Simulation summary

Compound	Space group	System	Method	Remark	Result	expt.
BaIrK2O5	Immm	under 6 GPa	r²SCAN-L	-	near-Fermi-level density of states (DOS, window half-width ≈ 0.2 eV) 0.664 states/eV per atom	-
KLaO6Sn2	P4/mmm	uniaxial strain ε = +1.2% along [100]	vdW-DF-cx	-	atomic volume 13.9 Å3/atom	-
AgNbO4Zn	I-4	(001)-plane biaxial strain: +0.75%	DFT-r2SCAN	-	electron band mass 0.61 m0	-
MgAu5P	P4/mmm	-	DFT-PBEsol	-	ΔHf -0.16 eV/atom	-
CoHfIrSc	F-43m	(110)-plane biaxial strain: -1%	PBEsol+DMFT	-	maximum long-time d-shell magnetic moment in the paramagnetic phase 0.598 μB; maximum instantaneous local moment of a d shell 1.494 μB; quasiparticle mass renormalization 1.820	-
AgPdPt4Si2	Cm	-	DFT-PBEsol	-	ρ 14.76 g cm⁻³; mean NN distance 2.396 Å; lattice parameter along the a axis 7.705 Å; b 7.759 Å; c-axis length 5.446 Å; ∠(a, c) of the conventional cell 133.5 degrees	-
Sb2W	I4/mcm	-	PET-OMAD-S (machine-learned potential)	-	ΔHf 0.30 eV/atom	-
ZnHgAs2P2	C2	C2 order with 50% unlike pairs	SCAN+rVV10	-	theoretical energy band gap 0.00 eV	-
AlFeTl	I4mm	-	MGGAC	-	net magnetization 0.72 Bohr magnetons per atom	-
BaLaFeTaO6	I-4	-2.4% uniaxial strain along [100], other dimensions held	DFT-HSE06	-	largest single-site spin moment (m_max) 3.653 μB	-
C4OSn5	Immm	(001)-plane biaxial strain: -1.5%	DFT-HSE06	-	atomic volume 13.4 Å3/atom	-
GaNi9Sc2	P4/mmm	+2.4% (001) biaxial strain, out-of-plane dimension fixed	DFT (LDA)	-	net magnetization 0.06 Bohr magnetons per atom	-
BiNbO4	Cmc21	-	DFT-PBEsol	-	theoretical energy band gap 2.28 eV	BiNbO4 (phase not stated): band gap 2.6 eV
Co3Pd	Pmmn	-	DFT-r2SCAN	-	near-Fermi-level density of states (DOS, window half-width ≈ 0.2 eV) 0.524 states/eV per atom; degree of spin polarisation around EF -60.16 %; largest single-site spin moment (m_max) 1.961 μB	-
CoO6PdSr	P-31m	-	BEEF-vdW	doubtful: a missing or small moment may come from starting with too little spin, or none	near-Fermi-level density of states (DOS, window half-width ≈ 0.4 eV) 0.713 states/eV per atom; degree of spin polarisation around EF -26.21 %; energy relative to the ordered P312 structure 13.89 meV per atom	-
Mo3N5W2	P-6m2	-	PBEsol+DMFT	-	maximum long-time d-shell magnetic moment in the paramagnetic phase 0.133 μB; maximum instantaneous local moment of a d shell 1.719 μB; quasiparticle mass renormalization 1.093	-
Al5Cu3Pt2	P4/mmm	uniaxial [110] strain of +3.6%, laterally clamped	DFT (LDA)	-	theoretical energy band gap 0.00 eV	-
HgSSn	P3m1	-	DFT-r2SCAN	doubtful: the gap is so narrow that the bands may be inverted	hole eff. mass (directional harmonic avg.) 0.454 m0	-
Hg2PbSiP4	I-4	-	SG4	-	elastic stiffness constant C44 40.79 GPa; Poisson's ratio (Voigt–Reuss–Hill average) 0.311; polycrystalline longitudinal elastic wave velocity vl 4.036 km s⁻¹; shear sound speed (polycrystalline) 2.114 km s⁻¹; θD from the mean sound velocity 246.0 K	-
Cs4Au2PBi	Amm2	-	DFT (LDA)	-	electron band mass 0.39 m0	-
CuY2Zn2	C2/m	-	PBEsol+SOC	-	near-Fermi-level density of states (DOS, window half-width ≈ 0.2 eV) 0.774 states/eV per atom	-
Ge6STe5	C2/m	-	MACE-MPA-0 (machine-learned potential)	-	compression modulus 50 GPa	-
C10F8	P21/c	-	HSE06+D3(BJ)	-	theoretical energy band gap 4.07 eV	-
CaMg4O6Sr	C2/m	(001)-plane biaxial strain: +0.5%	PET-MAD-S 1.6 (machine-learned potential)	-	strain energy Es 0.513 meV per atom; average in-plane stress (σxx + σyy)/2 (tensile > 0) 1.392 GPa	-
C3MoTa3W2	P3m1	-	MACE-MPA-0 (machine-learned potential)	-	ΔHf -0.37 eV/atom	-
Ca8Cl8SeTe3	C2/m	-	DFT-PBEsol	-	atomic volume 27.0 Å3/atom	-
BaCa3O4	Cmmm	-	DFT-HSE06	doubtful: it includes the strain energy of another functional's geometry	ΔHf -2.82 eV/atom	-
Cd2Ge3O8	C2/m	uniaxial strain ε = -2.4% along [100]	DFT-PBEsol	-	strain energy Es 3.591 meV per atom; axial stress under uniaxial loading (tensile positive) -4.065 GPa	-
AsRhF6	R-3	-	DFT-PBEsol	-	atomic volume 13.3 Å3/atom	-
AlIr2V	Fm-3m	same cell size and shape as Mn2VAl	vdW-DF-cx	-	near-Fermi-level density of states (DOS, window half-width ≈ 0.2 eV) 1.142 states/eV per atom; average band velocity magnitude at EF 2.194 10⁵ m/s; degree of spin polarisation around EF 38.41 %; largest single-site spin moment (m_max) 1.014 μB	-
MnFe2Ga	P4/mmm	-	DFT-PBEsol	-	ΔHf -0.09 eV/atom	-
Ca2In4O9Sr	R32	-	evGW0@r²SCAN	-	theoretical lowest direct bandgap 3.209 eV	-